Compound; Symmetry; Case; Method; Remark; Net spin on the atom (in its Voronoi cell) [electrons]
A-lanthanum(III) oxide; -; La-site Sc, charge -1, spin 1/2, about Cs symmetry, nucleus: La with 7 O at 2.39 to 2.84 Å, 3.75 Å from the atom with the most spin, mean of 2 alike; DD-PBE0 on HSE06 geometries; the cell is far too small for this state; 0.092
tetragonal strontium titanium oxide; I4/mcm; Ti-site Os, charge -1, spin 1/2, about C4h symmetry, nucleus: Ti with 6 O at 1.90 to 1.99 Å, 3.89 Å from the atom with the most spin, mean of 4 alike; r2SCAN on HSE06 geometries; some of the distortion may be the host's own; 0.007
4H-SiC; P63mc; Ag on Si's site, 4H polytype, charge -1, spin 1, on the hexagonal site of Si, about C3v symmetry, nucleus: Si with 4 C at 1.83 to 1.89 Å, 1.83 Å from the atom with the most spin, mean of 3 alike; PBEsol on HSE06 geometries; -; 0.005
zinc-blende gallium(III) phosphide; F-43m; Ga-site Hf, charge 0, spin 1/2, about D2 symmetry, nucleus: Ga with 4 P at 2.35 to 2.36 Å, 7.74 Å from the atom with the most spin, mean of 4 alike; r2SCAN on HSE06 geometries; -; 0.003
wurtzite aluminium nitride; P6_3mc; Ca–Sc complex (Ca(Al)–Sc(Al)), charge +1, spin 1, about Cs symmetry, nucleus: Sc with 4 N at 2.02 to 2.08 Å, part of the defect, 4.7 Å from the atom with the most spin; hybrid DFT (HSE06); -; 0.000
HfZrO4; Pc; Y on Hf's site next to interstitial H, polar orthorhombic phase, Hf and Zr in alternate (001) planes, charge +1, spin 1/2, about C1 symmetry, nucleus: Y with 8 O at 2.14 to 3.06 Å and 1 H at 2.74 Å, part of the defect, 2.38 Å from the atom with the most spin; DD-PBE0 on HSE06 geometries; -; -0.001
baddeleyite-type hafnium dioxide; -; Sc–H complex (Sc(Hf)–H(i)), charge -1, spin 1/2, about C1 symmetry, nucleus: Hf with 7 O at 2.09 to 2.24 Å and 1 H at 2.35 Å, with the most spin; PBEsol on HSE06 geometries; this charge is never the stable one; 0.163
rutile stannic oxide; P4_2/mnm; Sn-site Ca, charge 0, spin 1, about C2v symmetry, nucleus: Sn with 6 O at 1.99 to 2.08 Å, 4.78 Å from the atom with the most spin, mean of 2 alike; hybrid DFT (HSE06); -; 0.000